First-principles data

a-In-Zn-O (cation ratio In:Zn = 5:1), In atom (with a share of the trapped electrons; neighbours O at 2.09, 2.11, 2.16 and 2.19 Å; nearest metal Zn at 2.98 Å; 2.12 Å from the defect) at an O vacancy (charge 0; the missing O was bonded to 3 In and 1 Zn; nearest metals In at 2.1 Å, Zn at 2.1 Å, In at 2.1 Å, In at 2.4 Å and In at 3.8 Å) | r²SCAN (remark: not checked against measurements; a learned potential made the glass; it may ionize in a larger cell; with the core hole its sign may differ) | In 1s BE shift (initial state only) vs. mean In BE of the defect-free film 0.47 eV | In 1s binding energy shift in the initial-state approximation, relative to the same atom without the defect 0.27 eV
amorphous In-Ga-Zn-O (In:Ga:Zn = 4:2:3), In atom (bonded to 5 O; to 6 O without the defect; 2.18 Å from the defect) at an O vacancy with one H 3.5 Å away (charge -1; as H on metal; the missing O was bonded to 3 In and 1 Zn; the metals nearest to the vacant site are In at 1.9 Å, In at 2.2 Å, In at 2.2 Å, In at 2.4 Å and Zn at 2.9 Å) | r²SCAN (remark: not checked against measurements; a learned potential made the glass; it may ionize in a larger cell; metals trap two of the electrons, and in HSE06 such forms are almost never as stable as charge +1; without the cell's charged background, about 0.2 eV higher per unit of positive charge; with the core hole its sign may differ) | In 1s BE shift (initial state only) vs. mean In BE of the defect-free film -0.24 eV | In 1s binding energy shift in the initial-state approximation, relative to the same atom without the defect 0.31 eV
amorphous In2O3, In atom (bonded to 5 O; 3.61 Å from the defect) at an O vacancy (charge 0; the missing O was bonded to 4 In; nearest metals In at 1.9 Å, In at 2.0 Å, In at 2.4 Å, In at 2.5 Å and In at 3.6 Å) | r²SCAN (remark: not checked against measurements; a learned potential made the glass; it may ionize in a larger cell; with the core hole its sign may differ) | In 1s BE shift (initial state only) vs. mean In BE of the defect-free film -0.05 eV | In 1s binding energy shift in the initial-state approximation, relative to the same atom without the defect 0.01 eV
a-In-Ga-O (cation ratio In:Ga = 1:2), In atom (bonded to 5 O; 3.06 Å from the defect) at interstitial H (charge -1; as H on metal; nearest metals Ga at 1.6 Å, Ga at 2.0 Å, Ga at 2.9 Å, Ga at 3.0 Å and In at 3.1 Å) | r²SCAN (remark: not checked against measurements; a learned potential made the glass; usually not the lowest form at this charge; without the cell's charged background, about 0.2 eV higher per unit of positive charge; with the core hole its sign may differ) | In 1s BE shift (initial state only) vs. mean In BE of the defect-free film -0.36 eV | In 1s binding energy shift in the initial-state approximation, relative to the same atom without the defect -0.03 eV
amorphous In-Ga-Zn-O (In:Ga:Zn = 2:3:1), In atom (bonded to 5 O; to 6 O without the defect; 2.31 Å from the defect) at an O vacancy (charge +2; the missing O was bonded to 2 In, 1 Ga and 1 Zn; nearest metals In at 2.1 Å, Ga at 2.2 Å, In at 2.3 Å, Zn at 2.6 Å and In at 3.2 Å) | r²SCAN (remark: not checked against measurements; a learned potential made the glass; without the cell's charged background, about 0.2 eV higher per unit of positive charge; with the core hole its sign may differ) | In 1s BE shift (initial state only) vs. mean In BE of the defect-free film 0.00 eV | In 1s binding energy shift in the initial-state approximation, relative to the same atom without the defect 0.23 eV
amorphous In-Ga-Zn-O (In:Ga:Zn = 5:1:6), In atom (bonded to 5 O; 2.52 Å from the defect) at interstitial H (charge -1; as a hydroxyl; nearest metals Zn at 2.3 Å, In at 2.5 Å, Ga at 2.8 Å, In at 3.0 Å and Zn at 3.2 Å) | r²SCAN (remark: not checked against measurements; a learned potential made the glass; it may ionize in a larger cell; metals trap two of the electrons, and in HSE06 such forms are almost never as stable as charge +1; includes a lasting rearrangement of the glass; without the cell's charged background, about 0.2 eV higher per unit of positive charge; with the core hole its sign may differ) | In 1s BE shift (initial state only) vs. mean In BE of the defect-free film 0.41 eV | In 1s binding energy shift in the initial-state approximation, relative to the same atom without the defect -0.49 eV
a-In-Zn-O (cation ratio In:Zn = 2:1), In atom (bonded to 5 O; 3.34 Å from the defect) at an O vacancy holding one H (charge +1; as H on metal; the missing O was bonded to 3 In; nearest metals In at 1.7 Å, In at 2.0 Å, In at 3.3 Å, Zn at 3.5 Å and In at 3.6 Å) | r²SCAN (remark: not checked against measurements; a learned potential made the glass; includes a lasting rearrangement of the glass; without the cell's charged background, about 0.2 eV higher per unit of positive charge; with the core hole its sign may differ) | In 1s BE shift (initial state only) vs. mean In BE of the defect-free film -0.06 eV | In 1s binding energy shift in the initial-state approximation, relative to the same atom without the defect 0.08 eV
amorphous In-Ga-Zn-O (In:Ga:Zn = 4:1:1), In atom (bonded to 5 O; to 6 O without the defect; 2.55 Å from the defect) at an O vacancy with one H 2.6 Å away (charge -1; as H on metal; the missing O was bonded to 3 In and 1 Zn; the metals nearest to the vacant site are Ga at 1.7 Å, In at 1.7 Å, In at 2.5 Å, In at 2.9 Å and Zn at 3.2 Å) | r²SCAN (remark: not checked against measurements; a learned potential made the glass; metals trap two of the electrons, and in HSE06 such forms are almost never as stable as charge +1; without the cell's charged background, about 0.2 eV higher per unit of positive charge; with the core hole its sign may differ) | In 1s BE shift (initial state only) vs. mean In BE of the defect-free film 0.33 eV | In 1s binding energy shift in the initial-state approximation, relative to the same atom without the defect 0.50 eV
amorphous In-Ga oxide (In:Ga = 1:5), In atom (bonded to 5 O; 3.31 Å from the defect) at an O vacancy (charge +2; the missing O was bonded to 3 Ga; nearest metals Ga at 1.6 Å, Ga at 2.4 Å, Ga at 3.1 Å, In at 3.3 Å and Ga at 3.6 Å) | r²SCAN (remark: not checked against measurements; a learned potential made the glass; includes a lasting rearrangement of the glass; without the cell's charged background, about 0.2 eV higher per unit of positive charge; with the core hole its sign may differ) | In 1s BE shift (initial state only) vs. mean In BE of the defect-free film 0.12 eV | In 1s binding energy shift in the initial-state approximation, relative to the same atom without the defect 0.33 eV
amorphous In-Ga-Zn oxide (In:Ga:Zn = 3:2:1), In atom (bonded to 6 O; 3.49 Å from the defect) at an O vacancy holding one H (charge +1; as H on metal; the missing O was bonded to 1 In, 2 Ga and 1 Zn; nearest metals Ga at 1.9 Å, In at 2.4 Å, Zn at 2.5 Å, Ga at 2.6 Å and Ga at 3.5 Å) | r²SCAN (remark: not checked against measurements; a learned potential made the glass; without the cell's charged background, about 0.2 eV higher per unit of positive charge; with the core hole its sign may differ) | In 1s BE shift (initial state only) vs. mean In BE of the defect-free film 0.27 eV | In 1s binding energy shift in the initial-state approximation, relative to the same atom without the defect 0.10 eV
amorphous In-Ga-Zn-O (In:Ga:Zn = 1:3:6), In atom (bonded to 5 O and 1 H; to 6 O without the defect; 1.95 Å from the defect) at an O vacancy holding two H (charge 0; as two H on metals; the missing O was bonded to 3 In and 1 Zn; nearest metals Zn at 2.3 Å, In at 2.3 Å, In at 2.4 Å, In at 2.5 Å and In at 3.0 Å) | r²SCAN (remark: not checked against measurements; a learned potential made the glass; with the core hole its sign may differ) | In 1s BE shift (initial state only) vs. mean In BE of the defect-free film -0.21 eV | In 1s binding energy shift in the initial-state approximation, relative to the same atom without the defect 0.05 eV
a-In-Zn-O (cation ratio In:Zn = 1:2), In atom (bonded to 6 O; 3.81 Å from the defect) at an O vacancy holding two H (charge 0; as two H on metals; the missing O was bonded to 2 In and 2 Zn; nearest metals Zn at 1.9 Å, In at 2.4 Å, Zn at 2.6 Å, In at 2.8 Å and Zn at 3.0 Å) | r²SCAN (remark: not checked against measurements; a learned potential made the glass; with the core hole its sign may differ) | In 1s BE shift (initial state only) vs. mean In BE of the defect-free film -0.23 eV | In 1s binding energy shift in the initial-state approximation, relative to the same atom without the defect 0.09 eV
a-In-Ga-O (cation ratio In:Ga = 3:1), In atom (bonded to 6 O; 3.23 Å from the defect) at an O vacancy holding two H (charge 0; as two H on metals; the missing O was bonded to 4 In; nearest metals In at 2.2 Å, In at 2.2 Å, In at 2.2 Å, In at 2.4 Å and In at 3.7 Å) | r²SCAN (remark: not checked against measurements; a learned potential made the glass; with the core hole its sign may differ) | In 1s BE shift (initial state only) vs. mean In BE of the defect-free film 0.28 eV | In 1s binding energy shift in the initial-state approximation, relative to the same atom without the defect 0.06 eV
a-In-Ga-O (cation ratio In:Ga = 2:1), In atom (with a share of the trapped electrons; neighbours O at 2.07, 2.16, 2.33 and 2.63 Å; nearest metal In at 2.94 Å; 2.13 Å from the defect) at interstitial H (charge -1; as a hydroxyl; nearest metals In at 2.1 Å, In at 2.4 Å, In at 2.4 Å, In at 2.7 Å and In at 2.8 Å) | r²SCAN (remark: not checked against measurements; a learned potential made the glass; the structure isn't a minimum in HSE06; it may ionize in a larger cell; metals trap two of the electrons, and in HSE06 such forms are almost never as stable as charge +1; without the cell's charged background, about 0.2 eV higher per unit of positive charge; with the core hole its sign may differ) | In 1s BE shift (initial state only) vs. mean In BE of the defect-free film 0.16 eV | In 1s binding energy shift in the initial-state approximation, relative to the same atom without the defect 0.25 eV
amorphous In-Ga-Zn-O (In:Ga:Zn = 3:1:2), In atom (bonded to 6 O and 1 H; to 6 O without the defect; 2.35 Å from the defect) at interstitial H (charge -1; as H on metal; nearest metals Ga at 1.7 Å, In at 1.9 Å, In at 2.3 Å, Zn at 3.2 Å and Ga at 3.5 Å) | r²SCAN (remark: not checked against measurements; a learned potential made the glass; usually not the lowest form at this charge; without the cell's charged background, about 0.2 eV higher per unit of positive charge; with the core hole its sign may differ) | In 1s BE shift (initial state only) vs. mean In BE of the defect-free film 0.11 eV | In 1s binding energy shift in the initial-state approximation, relative to the same atom without the defect 0.35 eV
amorphous In-Ga-Zn-O (In:Ga:Zn = 1:3:2), In atom (bonded to 5 O; 3.89 Å from the defect) at an O vacancy (charge 0; the missing O was bonded to 1 In, 1 Ga and 2 Zn; nearest metals In at 1.5 Å, Zn at 1.8 Å, Ga at 2.0 Å, Zn at 2.5 Å and Ga at 3.6 Å) | r²SCAN (remark: not checked against measurements; a learned potential made the glass; with the core hole its sign may differ) | In 1s BE shift (initial state only) vs. mean In BE of the defect-free film 0.13 eV | In 1s binding energy shift in the initial-state approximation, relative to the same atom without the defect 0.04 eV
amorphous In-Ga-Zn-O (In:Ga:Zn = 2:1:3), In atom (bonded to 6 O; 2.31 Å from the defect) at an O vacancy with one H 3.7 Å away (charge +1; as H on metal; the missing O was bonded to 3 In and 2 Zn; the metals nearest to the vacant site are Zn at 2.2 Å, In at 2.2 Å, In at 2.3 Å, In at 2.5 Å and Zn at 2.5 Å) | r²SCAN (remark: not checked against measurements; a learned potential made the glass; without the cell's charged background, about 0.2 eV higher per unit of positive charge; with the core hole its sign may differ) | In 1s BE shift (initial state only) vs. mean In BE of the defect-free film -0.07 eV | In 1s binding energy shift in the initial-state approximation, relative to the same atom without the defect 0.10 eV
amorphous In-Zn oxide (In:Zn = 1:5), In atom (bonded to 5 O; 3.59 Å from the defect) at an O vacancy (charge 0; the missing O was bonded to 4 Zn; nearest metals Zn at 1.6 Å, Zn at 1.7 Å, Zn at 1.8 Å, Zn at 2.0 Å and Zn at 3.4 Å) | r²SCAN (remark: not checked against measurements; a learned potential made the glass; with the core hole its sign may differ) | In 1s BE shift (initial state only) vs. mean In BE of the defect-free film -0.19 eV | In 1s binding energy shift in the initial-state approximation, relative to the same atom without the defect -0.11 eV
amorphous In-Ga-Zn-O (In:Ga:Zn = 1:4:1), In atom (bonded to 5 O; 3.98 Å from the defect) at an O vacancy (charge +2; the missing O was bonded to 1 In and 2 Ga; nearest metals Ga at 2.6 Å, In at 2.6 Å, Ga at 2.8 Å, Ga at 3.0 Å and Ga at 3.2 Å) | r²SCAN (remark: not checked against measurements; a learned potential made the glass; without the cell's charged background, about 0.2 eV higher per unit of positive charge; with the core hole its sign may differ) | In 1s BE shift (initial state only) vs. mean In BE of the defect-free film -0.33 eV | In 1s binding energy shift in the initial-state approximation, relative to the same atom without the defect 0.03 eV
amorphous In-Ga-Zn-O (In:Ga:Zn = 2:1:2), In atom (bonded to 5 O; 3.28 Å from the defect) at an O vacancy (charge +2; the missing O was bonded to 2 In, 1 Ga and 1 Zn; nearest metals Ga at 1.6 Å, Zn at 1.9 Å, In at 2.5 Å, In at 2.7 Å and In at 3.3 Å) | r²SCAN (remark: not checked against measurements; a learned potential made the glass; includes a lasting rearrangement of the glass; without the cell's charged background, about 0.2 eV higher per unit of positive charge; with the core hole its sign may differ) | In 1s BE shift (initial state only) vs. mean In BE of the defect-free film 0.17 eV | In 1s binding energy shift in the initial-state approximation, relative to the same atom without the defect 0.12 eV
amorphous In-Zn oxide (In:Zn = 1:1), In atom (bonded to 6 O; to 5 O without the defect; 3.94 Å from the defect) at interstitial H (charge -1; as a hydroxyl; nearest metals In at 2.6 Å, In at 2.7 Å, In at 3.2 Å, In at 3.2 Å and In at 3.4 Å) | r²SCAN (remark: not checked against measurements; a learned potential made the glass; it may ionize in a larger cell; metals trap two of the electrons, and in HSE06 such forms are almost never as stable as charge +1; without the cell's charged background, about 0.2 eV higher per unit of positive charge; with the core hole its sign may differ) | In 1s BE shift (initial state only) vs. mean In BE of the defect-free film -0.44 eV | In 1s binding energy shift in the initial-state approximation, relative to the same atom without the defect -0.58 eV
amorphous InGaZnO4 (cooled at 3 K/ps), In atom (bonded to 6 O; 3.93 Å from the defect) at an O vacancy (charge +2; the missing O was bonded to 2 Ga and 2 Zn; nearest metals Ga at 2.1 Å, Zn at 2.2 Å, Zn at 2.3 Å, Ga at 2.4 Å and In at 3.4 Å) | r²SCAN (remark: not checked against measurements; a learned potential made the glass; without the cell's charged background, about 0.2 eV higher per unit of positive charge; with the core hole its sign may differ) | In 1s BE shift (initial state only) vs. mean In BE of the defect-free film 0.07 eV | In 1s binding energy shift in the initial-state approximation, relative to the same atom without the defect 0.46 eV
amorphous In-Ga-Zn-O (In:Ga:Zn = 2:1:1), In atom (bonded to 6 O; 3.97 Å from the defect) at an O vacancy with one H 2.3 Å away (charge -1; as H on metal; the missing O was bonded to 1 In, 1 Ga and 1 Zn; the metals nearest to the vacant site are Ga at 1.6 Å, In at 1.8 Å, Zn at 2.6 Å, Zn at 2.9 Å and Ga at 3.4 Å) | r²SCAN (remark: not checked against measurements; a learned potential made the glass; metals trap two of the electrons, and in HSE06 such forms are almost never as stable as charge +1; without the cell's charged background, about 0.2 eV higher per unit of positive charge; with the core hole its sign may differ) | In 1s BE shift (initial state only) vs. mean In BE of the defect-free film 0.42 eV | In 1s binding energy shift in the initial-state approximation, relative to the same atom without the defect -0.04 eV
amorphous In-Ga-Zn-O (In:Ga:Zn = 1:2:1), In atom (bonded to 6 O; 2.66 Å from the defect) at an O vacancy with two H 2.2 and 4.7 Å away (charge +2; as one H on metal and a hydroxyl; the missing O was bonded to 2 In, 1 Ga and 1 Zn; the metals nearest to the vacant site are Zn at 2.0 Å, Ga at 2.1 Å, In at 2.5 Å, In at 2.9 Å and Ga at 3.2 Å) | r²SCAN (remark: not checked against measurements; a learned potential made the glass; without the cell's charged background, about 0.2 eV higher per unit of positive charge; with the core hole its sign may differ) | In 1s BE shift (initial state only) vs. mean In BE of the defect-free film -0.23 eV | In 1s binding energy shift in the initial-state approximation, relative to the same atom without the defect 0.72 eV